DFT results

According to rev-vdW-DF2//r²SCAN+rVV10, the reaction [C4H10O3P]* + Mo(CO)6 → [C4H10O3P]Mo(CO)5* + CO at a full inhibitor layer of butylphosphonic acid (bound by BuPO3H2 + OH* → PC4H10O3* + H2O; 3.4 per nm²), less one molecule per cell, on amorphous SiO2 with 4.1 OH per nm² (1.45 nm² cell) (remark: not checked against measurements; one patch of a glass that a learned potential made; the slab has a lower form) has a reaction energy (from the separated reactants to the adsorbed products) of 0.03 eV.